Computed values

We ran r2SCAN+U on CaLa9Cr5Ti5O30 (P1) and found that its V/N is 12.1 Å3/atom.
When Sc2RuP (Amm2) is calculated with r2SCAN, the V/N is 17.5 Å3/atom.